First-principles data

## β-ZrF<sub>4</sub>(100) surface, reaction Zr* + F* + SiBr4(g) → ZrBr* + SiFBr3(g) at a top Zr atom (originally bonded to 6 F), simulation cell with a 1.54 nm² cross-section parallel to the surface
rev-vdW-DF2//r2SCAN+rVV10 results
remark: not checked against measurements
reaction energy of the ligand's uptake: -0.20 eV

## (01-12) InF<sub>3</sub> surface, reaction InCl2* + F* + SiCl4(g) → InCl3* + SiFCl3(g) at a top In atom (originally bonded to 6 F), simulation cell with a 1.17 nm² cross-section parallel to the surface
ωB97M-V//r2SCAN+rVV10 results
remark: not checked against measurements; a state may be metastable
reaction energy of the ligand's uptake: -0.48 eV

## amorphous form of GaF<sub>3</sub>, reaction Ga(hfac)2* + F* + Hhfac(g) → Ga(hfac)3* + HF(g) at a top Ga atom (originally bonded to 5 F), simulation cell with a 1.39 nm² cross-section parallel to the surface
RPBE//r2SCAN+rVV10 results
remark: not checked against measurements; a state may be metastable; crowded by its periodic images; one site of one small amorphous model
reaction energy of the ligand's uptake: 2.85 eV

## amorphous form of AlF<sub>3</sub>, reaction Al(NMe2)2* + F* + Ga(NMe2)3(g) → Al(NMe2)3* + GaF(NMe2)2(g) at a top Al atom (originally bonded to 5 F), simulation cell with a 1.39 nm² cross-section parallel to the surface
ωB97M-V//r2SCAN+rVV10 results
remark: not checked against measurements; one site of one small amorphous model
reaction energy of the ligand's uptake: 0.78 eV